Calculated properties

tetragonal Fe5CoNi4 (P4/mmm, tetragonal), (110) slab, 3.5 Å film; r2SCAN+rVV10 (remark: doubtful: it includes the strain energy of another functional's geometry); surface energy γ: 2.76 J m-2
tetragonal Pd6SnTe2 (I4mm, tetragonal), (100) slab, 8.0 Å film; DFT-HSE06 (remark: doubtful: it includes the strain energy of another functional's geometry); surface energy γ: 0.88 J m-2
Nb6PtGa (I4/mmm), (100) surface, 4.8 Å film; DFT-r2SCAN; surface energy γ: 2.06 J m-2
tetragonal Nb5Te4 (I4/m, tetragonal), (110) slab, 7.3 Å film; r2SCAN+SOC (remark: doubtful: it includes the strain energy of another functional's geometry); surface energy γ: 0.43 J m-2
hexagonal iron germanide, (10-11) slab, 7.7 Å film; DFT-PBEsol; surface energy γ: 2.16 J m-2
Rb4SSe (P4/mmm), (101) surface, 4.5 Å film; PET-OMat-S+D3(BJ) (machine-learned potential); surface energy γ: 0.23 J m-2
tetragonal palladium silicide (P4/nmm, tetragonal), (100) slab, 5.6 Å film; SevenNet-l3i5 (machine-learned potential); surface energy γ: 1.06 J m-2
hexagonal Hf3N (P6322, hexagonal), (11-20) slab, 11.0 Å film; DFT-r2SCAN; surface energy γ: 2.80 J m-2
orthorhombic YCoGe2 (Cmcm, orthorhombic), (100) slab, 4.1 Å film; DFT-r2SCAN; surface energy γ: 1.26 J m-2
TaNb2Ge6 (C222), (001) surface, 20.2 Å film; DFT-HSE06 (remark: doubtful: it includes the strain energy of another functional's geometry); surface energy γ: 1.99 J m-2
tetragonal SrAu2Zn2 (I4/mmm, tetragonal), (100) slab, 6.3 Å film; optB86b-vdW (remark: doubtful: it includes the strain energy of another functional's geometry); surface energy γ: 0.96 J m-2
rhombohedral MgCrO3 (R-3, rhombohedral), (10-11) slab, 8.2 Å film; MACE-MPA-0 (machine-learned potential); surface energy γ: 1.25 J m-2